Simulation summary

Within r²SCAN, an O atom (bonded to 2 In and 1 Zn; 3.93 Å from the defect) at an O vacancy with one H 2.2 Å away (charge -1; as H on metal; the missing O was bonded to 2 In and 1 Ga; the metals nearest to the vacant site are In at 1.4 Å, In at 1.9 Å, Ga at 2.9 Å, Zn at 3.0 Å and Ga at 3.1 Å) in low-density amorphous InGaZnO₄ (5.53 g/cm³) (remark: such values missed their lab check; a learned potential made the glass; it may ionize in a larger cell; metals trap two of the electrons, and in HSE06 such forms are almost never as stable as charge +1) is found to have a C_Q(¹⁷O) of 4.03 MHz and an EFG asymmetry parameter η of 0.48.
A C atom (in C5HF6O2; bonded to H and 2 C) of reacted hexafluoroacetylacetone (enol) (split into C5HF6O2 (on Hf and O) and H (on O)) on bare, unpassivated (001) surface of the monoclinic polymorph of HfO₂ (surface coverage 0.95 nm⁻²) was studied in PBEsol ΔSCF on r2SCAN+rVV10 geometries (remark: its lab check passed, but had no case like this; the surface is metastable, as it has a lower form; other products may be lower), where its C 1s core ionization energy (relative to the vacuum level of the surface with no adsorbate, calibrated using one experimental peak) equals 289.61 eV.